{"compound": "tetragonal BaCaIr2N2", "space_group": "P-4m2, No. 115", "system": "strontium-for-calcium substitution, on 1 of 4 sublattice sites", "method": "r2SCAN", "density of states within about 0.4 eV of the Fermi energy [states/eV per atom]": 0.277}